We ran PBEsol on HSE06 geometries on an O vacancy with added N (charge -1; 2.1 Å into the amorphous InGaZn4O7 from the interface; nearest its centre are N at 0.0 Å, Zn at 1.9 Å and Zn at 1.9 Å) in a stack of non-crystalline Al2O3 layer over a non-crystalline InGaZn4O7 underlayer (remark: atoms' shifts narrowly missed their lab check; one small model of the interface) and found that its change in Zn 2p binding energy on introducing the defect (initial-state model, 4-atom average at 1.9 Å from the defect centre) is -0.42 eV, its defect-induced O 1s core-level binding energy shift (initial-state approximation, single atom at 2.9 Å from the defect centre, lower-valued of 2 groups there) is -0.49 eV, its initial-state ΔBE(O 1s) due to the defect (single atom, higher ΔBE of 2 site types 2.9 Å from defect center) is -0.41 eV, its defect-induced O 1s BE shift in the initial-state approximation (one atom, 3.1 Å from the defect center) is -0.39 eV, its defect-induced O 1s BE shift in the initial-state approximation (one atom, 3.2 Å from the defect center) is -0.24 eV and its change in O 1s binding energy on introducing the defect (initial-state model, 2-atom average at 3.3 Å from the defect centre) is -0.27 eV. When a Si dangling bond (backed by two Ge and one Si) near the interface of HfO2/SiO2 on Si0.75Ge0.25(001) strained to Si (0.6 Å into the Si0.75Ge0.25 from interface 4, the lower (001) face of Si0.75Ge0.25 against SiO2, total charge 0, reaction: Si• + H2 → Si-H + H) is calculated with LC-ωPBE (remark: one path at one site in one model; an end point may not be fully relaxed; the same calculation in HSE06 missed its lab check), the asymptotic reaction energy (separated reactants to separated products) is 1.06 eV. When a dangling bond on an N atom bonded to three Ga, near the HfO2–GaN(0001) interface (1.2 Å into the GaN from interface 2, the N face, (000-1), of GaN against HfO2, total charge 0, reaction: N• + H2 → N-H + H) is calculated with RPBE (remark: one path at one site in one model; the released atom ends up bonded, not free; not checked against measurements), the forward energy barrier is 0.22 eV. We ran ωB97X-D3(BJ) on the reactant complex for gas-phase oxidative addition of SiHCl3 to Pt(CH3)2 to give PtH(SiCl3)(CH3)2 (singlet state) and found that its Si–H distance (bond broken in the reaction) is 1.47 Å, its MBO of the Si–H bond that breaks in the reaction is 0.93, its Pt–Si distance (bond formed in the reaction) is 2.42 Å, its MBO of the Pt–Si bond that forms in the reaction is 0.58, its Pt–H distance (bond formed in the reaction) is 2.96 Å and its MBO of the Pt–H bond that forms in the reaction is 0.00. When an extra Ni atom in amorphous Zr2Al2O7 (mean over cells' lowest sites) is calculated with r2SCAN+rVV10 on r2SCAN geometries (remark: not checked against measurements; a learned potential made the glass; charge or spin leaves the guest in some cells), the (1+/0) level relative to the valence band maximum is 3.26 eV and the (0/1−) level relative to the valence band maximum is 3.74 eV. When the oxygen-cadmium pair (O_P–Cd_Ga) in zinc-blende GaP (space group No. 216) (charge -2, atom: O with 2 Ga at 1.87 Å and 1 Cd at 2.32 Å, part of the defect) is calculated with r²SCAN, the ground-state Bader charge of O is -1.19 e. We ran HSE06-D3(BJ)//r2SCAN+rVV10 on the reaction AsH2* → AsH* + H* (decomposition of an adsorbed fragment; the group's H moves to a surface As atom that is three or more bonds from its site) at two bonded surface atoms (Al-AsH2 and As-H) on AlAs (110) surface, otherwise clean (periodic surface cell, 1.36 nm²) (remark: not checked against measurements) and found that its reaction energy (ΔE_rxn) is 0.94 eV. We ran r2SCAN+rVV10 on a short-circuited SrNbO3(001)/wurtzite GaN(0001)/SrNbO3(001) capacitor with NbO2-terminated electrodes (8 cation planes thick, cubic perovskite SrNbO3 strained to fit the film, single domain, planes counted from the interface that the polarization points away from) (remark: not checked against measurements; an interface reacted) and found that its layer-averaged cation Bader charge (cation layer 7) is 1.48 e and its layer-averaged cation Bader charge (cation layer 8) is 1.12 e.